| crystal | space group | system | theory | remark | result |
|---|---|---|---|---|---|
| γ-TiCu | No. 129 | (001) surface, 11.9 Å thick | PBE | - | work function φ 4.14 eV |
| Ti-Co-Be compound TiCo2Be | No. 225 | - | PBE | - | near-Fermi-level density of states (DOS, window half-width ≈ 0.4 eV) 0.310 states/eV per atom |
| MgZnCdO3 | Cm | - | LDA | - | enthalpy of formation -1.97 eV per atom |
| tantalum platinum sulfide (TaPt3S8) | - | sheet | WC | doubtful: it includes the strain energy of another functional's geometry | mixing energy relative to isostructural TaS2 and PtS2 sheets 99.61 meV per atom |
| DyNiSb | F-43m | - | r2SCAN | - | magnetic moment 1.66 μB per atom |
| TaSiC2 | No. 156 | As at the C position (next to 4 Ta), 1 of 16 replaced | rev-vdW-DF2 | doubtful: it includes the strain energy of another functional's geometry | energy of substitution 2.01 eV |
| GaAlSb2 | Cm | (010) surface, 11.2 Å film | PBE | - | specific surface energy 0.30 J m⁻² |
| MgZnSiO4 | Imma | neutral Zn vacancy, 28-atom cell, from the pure elements | PBE+D3 | doubtful: it includes the strain energy of another functional's geometry | formation energy E_f 5.38 eV |